When aqueous [Cr(NH2OH)2(H2O)4]³⁺ (octahedral, quartet, ligand bound by 2 O on N, protonated at amine N ×2; ligand, in any protonation state: hydroxylamine) is calculated with ωB97M-V/SMD//B3LYP-D4 with no outer waters, the q_IAO(Cr) is 1.54 e, the average NH2OH ligand charge (IAO) is 0.34 e, the mean IAO charge of the aqua ligands is 0.20 e, the IAO partial charge of the most positively charged hydrogen atom is 0.452 e and the atomic spin population of chromium is 2.92.
When aqueous-phase [CrO3(C2H4O2)] (tetrahedral, singlet, ligand bound by 1 carboxyl O, protonated at carboxyl O; ligand, in any protonation state: acetate) is calculated with ωB97M-V/SMD//B3LYP-D4 with no outer waters, the q_IAO(Cr) is 1.43 e, the intrinsic atomic orbital charge on the acetate ligand is 0.29 e, the avg. O(oxo) IAO charge is -0.57 e and the IAO partial charge of the most positively charged hydrogen atom is 0.424 e.
We ran ωB97M-V/SMD//B3LYP-D4 with no outer waters on aqueous-phase [Cr(C2H5O7P2)(H2O)4] (octahedral, quartet, ligand bound by 2 phosphoryl O, protonated at alcohol O and phosphoryl O; ligand, in any protonation state: 1-hydroxyethane-1,1-diphosphonate) and found that its q_IAO(Cr) is 1.54 e, its IAO charge on the 1-hydroxyethane-1,1-diphosphonate ligand is -2.10 e, its mean IAO charge of the aqua ligands is 0.14 e, its IAO partial charge of the most positively charged hydrogen atom is 0.446 e and its atomic spin population of chromium is 2.91.
We ran ωB97M-V/SMD//B3LYP-D4 with no outer waters on [Cr(C2H4NO2)2(H2O)2]+ (solvent: water) (octahedral, quartet, ligand bound by 2 amine N and 2 carboxyl O; ligand, in any protonation state: glycinate) and found that its q_IAO(Cr) is 1.49 e, its mean intrinsic atomic orbital charge per glycinate ligand is -0.43 e, its mean IAO charge of the aqua ligands is 0.18 e, its IAO partial charge of the most positively charged hydrogen atom is 0.448 e and its atomic spin population of chromium is 2.98.